NbZrTi2O8 (space group I-4m2, #119)
functional: PBE
density: 4.620 g/cc
mean nearest-neighbour distance: 1.863 Å
lattice constant a: 6.764 Å
unit-cell parameter c: 6.409 Å
average Nb-site bond length (8 nearest neighbors): 2.191 Å

ordered In0.25Ga0.75N (space group P-6m2, #187)
functional: PBE
density: 6.234 g/cc
mean nearest-neighbour distance: 2.014 Å
lattice constant a: 3.488 Å
unit-cell parameter c: 9.608 Å
average distance from the Ga site to its first coordination shell: 2.081 Å